Q: What does r2SCAN give for the (110) Pt2AuZn3 surface in P4/mmm, #123 (6.0 Å slab)?
A: The E_vac − E_F is 4.78 eV.

Task: estimate the rev-vdW-DF2 result for the (100) Pd5Sn surface in Cmmm, #65 (8.0 Å slab).
Answer: E_vac − E_F 5.11 eV

Task: estimate the HSE12 result for the (10-10) Sc3Pt2Ga3 surface in P-62m, #189 (18.3 Å slab).
Answer: E_vac − E_F 3.63 eV

Task: estimate the PBEsol result for the (10-10) barium cuprate surface in P3121, #152 (11.4 Å slab).
Answer: E_vac − E_F 3.92 eV

Task: estimate the HSE06 result for the (110) Ir2AuZn3 surface in P4/mmm, #123 (8.7 Å slab).
Answer: E_vac − E_F 4.92 eV

Q: What does HISS give for a film with its surfaces parallel to the (110) planes of PdSn (thickness ~10 Å, Pb replacing the outermost Sn atoms)?
A: The E_vac − E_F is 4.30 eV.

Q: What does LDA give for a freestanding sheet of PtSnNb2S8 in Pm, #6 (2 monolayers)?
A: The E_vac − E_F is 6.03 eV.

Q: What does r2SCAN+SOC give for the (110) NbV2Mo surface in P4/mmm, #123 (6.5 Å slab)?
A: The E_vac − E_F is 4.69 eV.

Task: estimate the SG4 result for a film with its surfaces parallel to the (100) planes of Ti2WB2 (approximately 9 Å thick, indexed in the ordered unit cell, with Zr on the outermost Ti sites).
Answer: E_vac − E_F 3.29 eV

Q: What does r2SCAN+SOC give for the (100) surface of Zr4IrGa in I422 (13.2 Å film)?
A: The E_vac − E_F is 3.25 eV.

Q: What does r2SCAN give for the (100) surface of HfTi2Ga2 in P4/mbm (14.4 Å film)?
A: The E_vac − E_F is 4.01 eV.

Task: estimate the HSE06 result for the (110) TaW5Mo4 surface in P4/mmm, #123 (6.7 Å slab).
Answer: E_vac − E_F 4.87 eV

Task: estimate the rev-vdW-DF2 result for the (100) ZrCuSi2 surface in P4/nmm, #129 (5.5 Å slab).
Answer: E_vac − E_F 4.45 eV

Q: What does LDA give for the (11-20) molybdenum monoarsenide surface in P-6m2, #187 (6.6 Å slab)?
A: The E_vac − E_F is 4.81 eV.

Task: estimate the WC result for the (010) Ni5Si surface in Pmmn, #59 (10.9 Å slab).
Answer: E_vac − E_F 4.27 eV

Task: estimate the r2SCAN+D3(BJ) result for the (100) Cu8P surface in I4/mmm, #139 (11.3 Å slab).
Answer: E_vac − E_F 4.28 eV

Q: What does vdW-DF-cx give for the (010) Mg6InBi5 surface in P-1, #2 (13.1 Å slab)?
A: The E_vac − E_F is 3.92 eV.

Task: estimate the r2SCAN result for the (100) Pt2Ag5 surface in C2/m, #12 (8.9 Å slab).
Answer: E_vac − E_F 4.93 eV

Q: What does PBEsol give for a film with its surfaces parallel to the (110) planes of Ir2CoGe4 (approximately 10 Å thick, indexed in the ordered unit cell, with Si on the outermost Ge sites)?
A: The E_vac − E_F is 4.85 eV.

Q: What does SG4 give for the (110) surface of Ca2MgAu in P4/mmm (5.1 Å film)?
A: The E_vac − E_F is 2.61 eV.

Task: estimate the PBEsol result for the (10-10) Nb3V3Pt2 surface in R32, #155 (8.1 Å slab).
Answer: E_vac − E_F 4.20 eV

Q: What does r2SCAN give for the (11-20) MgIr2Zn6 surface in R-3m, #166 (3.6 Å slab)?
A: The E_vac − E_F is 4.03 eV.

Task: estimate the r2SCAN+SOC result for the (110) Y2AuAg3 surface in P4mm, #99 (10.4 Å slab).
Answer: E_vac − E_F 3.63 eV

Task: estimate the r2SCAN+D3(BJ) result for a freestanding sheet of titanium monotelluride in P4/nmm, #129 (3 monolayers).
Answer: E_vac − E_F 3.82 eV